First-principles data

We ran derived from VASP (r2SCAN) and from harmonic phonons (PBEsol) on CoCuSmCaO₆ in R3 and found that its harmonic heat capacity per volume at 298 K by PBEsol is 3.20 MJ/(m³·K).